Simulation summary

Calculations on Fe13Co3 in Pm-3m with r2SCAN yield a ρ_calc of 8.18 g/cm^3, an energy relative to the most stable decomposition products of 10 meV atom⁻¹, a cohesive energy of 4.76 eV/atom and a total density of states (TDOS) at EF of 0.43 per eV per atom.

With r2SCAN+rVV10, we obtain for Ag2MgSiTe4 in I-42m a ρ_calc of 5.25 g/cm^3, an energy relative to the most stable decomposition products of 30 meV atom⁻¹ and a cohesive energy of 3.17 eV/atom.

Calculations on Ti6PdGaN2 in Amm2 with r2SCAN yield a ρ_calc of 5.99 g/cm^3, an energy relative to the most stable decomposition products of 19 meV atom⁻¹, a cohesive energy of 5.59 eV/atom and a total density of states (TDOS) at EF of 0.53 per eV per atom.

With r2SCAN, we obtain for Ba7PbTa32O88 in P312 a ρ_calc of 8.09 g/cm^3, an energy relative to the most stable decomposition products of 10 meV atom⁻¹ and a cohesive energy of 7.23 eV/atom.

Calculations on θ-copper dialuminide with r2SCAN yield a ρ_calc of 4.52 g/cm^3, an energy relative to the most stable decomposition products of 52 meV atom⁻¹, a cohesive energy of 3.85 eV/atom and a total density of states (TDOS) at EF of 0.32 per eV per atom. In the lab, it shows a density of 4.36 g/cm³ (θ).

Calculations on In15GaTe8S16 in Cm with HSEsol yield a ρ_calc of 4.50 g/cm^3 and an energy relative to the most stable decomposition products of 23 meV atom⁻¹.

Calculations on V5GaC2 in Immm with r2SCAN yield a ρ_calc of 6.39 g/cm^3, an energy relative to the most stable decomposition products of 43 meV atom⁻¹, a cohesive energy of 5.64 eV/atom and a total density of states (TDOS) at EF of 0.39 per eV per atom.

With r2SCAN, we obtain for Mn2Fe3Ga3 in Cm a ρ_calc of 7.69 g/cm^3, an energy relative to the most stable decomposition products of 72 meV atom⁻¹, a cohesive energy of 3.73 eV/atom and a total density of states (TDOS) at EF of 0.52 per eV per atom.

Calculations on Ti2N2F in I4/mmm with r2SCAN yield a ρ_calc of 4.51 g/cm^3, an energy relative to the most stable decomposition products of -27 meV atom⁻¹, a cohesive energy of 6.29 eV/atom and a total density of states (TDOS) at EF of 0.39 per eV per atom.

Calculations on BaV4O9 in P2/c with r2SCAN+U yield a ρ_calc of 4.79 g/cm^3 and an energy relative to the most stable decomposition products of 7 meV atom⁻¹.

With r2SCAN, we obtain for V2In in P4/nmm a ρ_calc of 7.12 g/cm^3, an energy relative to the most stable decomposition products of 96 meV atom⁻¹, a cohesive energy of 3.87 eV/atom and a total density of states (TDOS) at EF of 0.57 per eV per atom.

With r2SCAN+D4, we obtain for HfGe2F8 in C2/m a ρ_calc of 4.65 g/cm^3 and an energy relative to the most stable decomposition products of 61 meV atom⁻¹.

Calculations on SrPd2In in P63/mmc with r2SCAN yield a ρ_calc of 7.27 g/cm^3, an energy relative to the most stable decomposition products of 13 meV atom⁻¹, a cohesive energy of 3.79 eV/atom and a total density of states (TDOS) at EF of 0.44 per eV per atom.

Calculations on Pb8PdSn7Te16 in Cm with r2SCAN yield a ρ_calc of 7.15 g/cm^3, an energy relative to the most stable decomposition products of 54 meV atom⁻¹, a cohesive energy of 3.02 eV/atom and a total density of states (TDOS) at EF of 0.13 per eV per atom.

Calculations on NiAs-type vanadium phosphide with optB86b-vdW yield a ρ_calc of 5.15 g/cm^3, an energy relative to the most stable decomposition products of 9 meV atom⁻¹ and a total density of states (TDOS) at EF of 0.65 per eV per atom. When VP (P63/mmc) is measured, the density is 5 g/cm³ (specific gravity).

With HSEsol, we obtain for Ag4MgZn7In4Te16 in I-4 a ρ_calc of 5.79 g/cm^3 and an energy relative to the most stable decomposition products of 10 meV atom⁻¹.

With r2SCAN, we obtain for Ti2SiN in P63/mmc a ρ_calc of 4.68 g/cm^3, an energy relative to the most stable decomposition products of 59 meV atom⁻¹, a cohesive energy of 6.01 eV/atom and a total density of states (TDOS) at EF of 0.33 per eV per atom.

With PBEsol, we obtain for lead diselenide in I4/mcm a ρ_calc of 7.72 g/cm^3, an energy relative to the most stable decomposition products of 39 meV atom⁻¹ and a total density of states (TDOS) at EF of 0.07 per eV per atom.

With r2SCAN+rVV10, we obtain for Ba2Ca2Bi3 in C2/m a ρ_calc of 5.80 g/cm^3, an energy relative to the most stable decomposition products of 45 meV atom⁻¹ and a cohesive energy of 3.46 eV/atom.

With r2SCAN+rVV10, we obtain for Cu2MoBr6 in R-3 a ρ_calc of 5.09 g/cm^3, an energy relative to the most stable decomposition products of 46 meV atom⁻¹ and a cohesive energy of 3.10 eV/atom.

Calculations on NbIr31 in Pm-3m (NSP calculation) with r2SCAN yield a ρ_calc of 21.97 g/cm^3, a cohesive energy of 7.16 eV/atom and a total density of states (TDOS) at EF of 0.906 per eV per atom.

With r2SCAN, we obtain for HfNbC in P4/nmm (no spin) a ρ_calc of 10.72 g/cm^3, a cohesive energy of 7.48 eV/atom and a total density of states (TDOS) at EF of 0.568 per eV per atom.

With r2SCAN, we obtain for Sc16RuMo7O48 in Fmmm a ρ_calc of 4.47 g/cm^3, an energy relative to the most stable decomposition products of 52 meV atom⁻¹ and a cohesive energy of 6.41 eV/atom.

Calculations on FeNbSe3 in P21/m with r2SCAN+rVV10 yield a ρ_calc of 5.83 g/cm^3, an energy relative to the most stable decomposition products of 34 meV atom⁻¹, a cohesive energy of 4.67 eV/atom and a total density of states (TDOS) at EF of 0.11 per eV per atom.

With r2SCAN, we obtain for BaCaTi2O6 in Amm2 a ρ_calc of 4.82 g/cm^3, an energy relative to the most stable decomposition products of 31 meV atom⁻¹ and a cohesive energy of 6.45 eV/atom.

With r2SCAN, we obtain for Fe3Zn2 in P-1 a ρ_calc of 7.93 g/cm^3, an energy relative to the most stable decomposition products of 43 meV atom⁻¹, a cohesive energy of 3.36 eV/atom and a total density of states (TDOS) at EF of 0.43 per eV per atom.

With r2SCAN, we obtain for Ho2TeS2 in P-3m1 a ρ_calc of 6.64 g/cm^3 and an energy relative to the most stable decomposition products of 29 meV atom⁻¹.

With r2SCAN, we obtain for Y16CuSi31 in Fmm2 a ρ_calc of 4.28 g/cm^3, an energy relative to the most stable decomposition products of 83 meV atom⁻¹, a cohesive energy of 5.05 eV/atom and a total density of states (TDOS) at EF of 0.51 per eV per atom.

With r2SCAN+rVV10, we obtain for Hg6Tl in R-3 a ρ_calc of 12.97 g/cm^3, an energy relative to the most stable decomposition products of 0 meV atom⁻¹, a cohesive energy of 1.00 eV/atom and a total density of states (TDOS) at EF of 0.18 per eV per atom.

Calculations on Zr2Nb2Pt in I4/mmm with r2SCAN yield a ρ_calc of 9.84 g/cm^3, an energy relative to the most stable decomposition products of 12 meV atom⁻¹, a cohesive energy of 6.47 eV/atom and a total density of states (TDOS) at EF of 0.89 per eV per atom.

With r2SCAN, we obtain for MgCdZn2O4 in I-42m a ρ_calc of 5.39 g/cm^3, an energy relative to the most stable decomposition products of 72 meV atom⁻¹ and a cohesive energy of 3.94 eV/atom.

Calculations on ThAl3 in P63/mmc with PBEsol yield a ρ_calc of 6.26 g/cm^3, an energy relative to the most stable decomposition products of -36 meV atom⁻¹ and a total density of states (TDOS) at EF of 0.60 per eV per atom. As measured, ThAl3 (P63/mmc) has a density of 6.141 g/cm³ (X-ray density).